Calculated properties

crystal, symmetry, system, functional, O K-edge first inflection point (half core hole) [eV], energy of the first O K-edge XANES peak in the half-core-hole approximation [eV], O 1s X-ray absorption cross section at the lowest-energy peak with half an electron removed from the core level [Mb], highest-intensity O K-edge XAS peak position (HCH) [eV]
Si₂ON₂, Cmc2₁, "element: O, hole: half", "r²SCAN, with half a hole", 535.9, 536.5, 1.297, 536.5